formula & space group & case & functional & remark & result \\
\hline
Rh$_{4}$GeSbAs$_{2}$ (001) surface & Pm & - & RPBE & - & adsorption energy of H by RPBE 0.00 eV \\
Nb$_{3}$Ru$_{7}$O$_{20}$ (100) surface & P2$_{1}$/m & slab: large & RPBE & - & adsorption energy of H by RPBE 0.25 eV \\
Ir3Pd13Sb16 & P2/m & (001) surface & RPBE & - & adsorption energy of H by RPBE -0.17 eV; adsorption energy of S by RPBE -0.10 eV; adsorption energy of H less that of S by RPBE -0.07 eV \\
Pd$_{3}$As (011) surface & Pnma & - & RPBE & - & adsorption energy of H by RPBE -0.17 eV \\
palladseite (Pd$_{17}$Se$_{15}$) & - & (110) surface plane, slab: large & RPBE & - & adsorption energy of H by RPBE -0.30 eV; adsorption energy of CO by RPBE -0.97 eV; adsorption energy of H less that of CO by RPBE 0.67 eV \\
ordered NiGa$_{0.5}$Al$_{0.5}$ (110) surface & Fm-3m & slab: large & RPBE & - & adsorption energy of H by RPBE -0.21 eV \\
ZrScAsP (001) surface & P4/nmm & slab: large & RPBE & - & adsorption energy of H by RPBE 0.94 eV; adsorption energy of CO by RPBE -0.45 eV; adsorption energy of H less that of CO by RPBE 1.38 eV \\
Ir$_{13}$Ni$_{3}$ (001) surface & Amm2 & - & RPBE & - & adsorption energy of H by RPBE -0.47 eV; adsorption energy of S by RPBE -1.86 eV; adsorption energy of H less that of S by RPBE 1.39 eV \\
InCu$_{3}$ (10-10) surface & P6$_{3}$/mmc & slab: large & RPBE & relaxed again to a volume 8% larger than its try's & adsorption energy of H by RPBE -0.02 eV; adsorption energy of CH3 by RPBE 1.21 eV; adsorption energy of H less that of CH3 by RPBE -1.24 eV \\
ScTiN2 & P4/nmm & (001) surface, slab: large & RPBE & - & adsorption energy of H by RPBE 0.54 eV \\
B2 CoGa & Pm-3m & (110) surface, slab: large & RPBE & - & adsorption energy of H by RPBE -0.29 eV; adsorption energy of S by RPBE -1.24 eV; adsorption energy of H less that of S by RPBE 0.95 eV \\
beta-nickel diarsenide (101) surface & - & - & RPBE & - & adsorption energy of H by RPBE 0.19 eV \\